OH adsorbed on Ir(111), with a quarter layer of O in fcc hollows (2×2) (coverage 0.98 per nm², intact) was studied in rev-vdW-DF2, where its shortest bond from adsorbate O to surface Ir equals 1.96 Å.